DFT results

According to r2SCAN, substitutional Ag on the Ti site (Ag_Ti) in rutile (TiO2) (charge state +1) (remark: such values missed their lab check, which had only other elements; metastable, as the same atoms form a lower defect) has an initial-state Ti 2p binding-energy shift from the perfect crystal (mean over 2 atoms 3.0 Å from the defect's centre) of -0.03 eV.